tetragonal InPd2Y2 [P4/mbm], (100) facet, 11.5 Å film by MS-B86bl (remark: doubtful: it includes the strain energy of another functional's geometry) → surface energy 1.3 J/m2
rhombohedral Mn3Nb2Ge [R-3m], neutral V_{Ge} center, 24-atom cell, from the pure elements by r²SCAN → formation energy 3.8 eV
PtPd2Cu [Cmcm] by EAM (force field) → shear modulus (Hill average) 59.16 GPa, Young's modulus (Hill average) 162.3 GPa, Poisson's ratio (Hill average) 0.372, longitudinal speed of sound in a polycrystal 4.538 km/s, transverse speed of sound in a polycrystal 2.051 km/s, elastic Debye temperature 286.3 K
monoclinic CoRh2Ir8 [C2/m] by r²SCAN → shortest distance between two atoms 2.658 Å
Cs2AgCl7 [I4/mmm], (010) surface, 15.1 Å film by HISS → ionization energy 8.1 eV
hexagonal Cu3Mg2P [P63/mmc], Ag_{Mg} center, 1 in 12 by HSE (remark: doubtful: it includes the strain energy of another functional's geometry) → substitution energy 0.3 eV
tetragonal GaCu2Mn [P4/mmm], neutral Cu_{Mn} center, 32-atom cell by GGA-PBEsol → density of states within about 0.4 eV of the Fermi level 0.423 states/eV per atom, spin polarisation near the Fermi level 0.80 %, net spin moment of the cell 2.998 μB, largest spin moment on one atom 2.965 μB
monoclinic Rh2Ca2Sb [C2/c] by optPBE-vdW (remark: doubtful: it includes the strain energy of another functional's geometry) → formation energy -0.7 eV/atom
trigonal Nb4Ta3CN6 [P3m1], As_{N} center (site 1 of 6), 16.7% As by r²SCAN → lattice constant a 3.007 Å, lattice constant c 20.99 Å, mean distance from the doped site to its 6 nearest neighbours 2.574 Å, change in volume per atom 7.628 %
SrPd4Bi2 [P42/mnm] by GGA-PBEsol → formation energy -0.4 eV/atom
alpha-SnS [Pnma], As substituting for Sn, 1 in 16 by r²SCAN+rVV10 (remark: doubtful: it includes the strain energy of another functional's geometry) → substitution energy 1.8 eV
Zr4AuC2As [P-6m2], Ta substituting for Zr (site 2 of 2), 1 in 16 by SCAN+rVV10 → density of states within about 0.4 eV of the Fermi level 0.491 states/eV per atom
SiGeS2Se2 [P21] by LDA (remark: doubtful) → hole mass (harmonic mean over directions) 1.701 m_e
TaNbCu3Al3 [P4mm], neutral Al-on-Nb antisite, 32-atom cell, from the pure elements by AM05 (remark: doubtful: it includes the strain energy of another functional's geometry) → formation energy -0.5 eV
MnPdPt3Zn3 [Pmmm] by r²SCAN → density of states within about 0.4 eV of the Fermi level 0.227 states/eV per atom, spin polarisation near the Fermi level -12.33 %, shear modulus (Hill average) 71.61 GPa, Young's modulus (Hill average) 189.9 GPa, largest spin moment on one atom 4.171 μB, energy of mixing from MnPd4Zn3 and MnPt4Zn3 in the Pmmm structure -12.72 meV/atom
trigonal In3Cu8Ag [P3m1], neutral V_{Cu} center (site 4 of 4), 36-atom cell, from the pure elements by r²SCAN → formation energy 0.8 eV
rhombohedral NiPd3Sb8 [R-3], (0001) facet, 3.7 Å film by GGA-PBEsol (remark: doubtful) → density of states within about 0.2 eV of the Fermi level 0.348 states/eV per atom
tetragonal TaZr2Ge2 [P4/mbm], (100) facet, 3.5 Å film by MS-PBEl → density of states within about 0.2 eV of the Fermi level 1.407 states/eV per atom
MoVPtWSe8 [P2] by MN15-L → density of states within about 0.4 eV of the Fermi level 0.403 states/eV per atom
trigonal Ga3PAs2 [P3m1], neutral P_{Ga} center (site 2 of 6), 36-atom cell by MS1 (remark: doubtful) → net spin moment of the cell 0.000 μB, largest spin moment on one atom 0.000 μB
rhombohedral SrCsBr3 [R3c], (11-20) facet, 4.2 Å film by HSEsol → electron affinity 1.9 eV
Zn3TiZr2, (101)-oriented film, about 12 Å thick ({310} on the underlying cubic axes), with Cd for the outermost Zn by GGA-PBEsol (remark: doubtful: the cells may be in different spin or electronic states, so their differences needn't come from the stated change) → density of states within about 0.2 eV of the Fermi level 0.772 states/eV per atom
In3GaP2As2 [P-4m2], Cd substituting for In (site 3 of 3), 1 in 12 by r²SCAN → lattice constant a 4.138 Å, lattice constant c 23.90 Å, mean distance from the doped site to its 4 nearest neighbours 2.594 Å, change in volume per atom -0.183 %
monoclinic TiS3 [P21/m], In_{S} center (site 1 of 3), 1 in 24 by HSE → calculated widest gap near the Fermi level 0.774 eV, calculated gap between filled and empty levels 0.000 eV; vs experiment: undoped TiS3 (P21/m): band gap 1.3 eV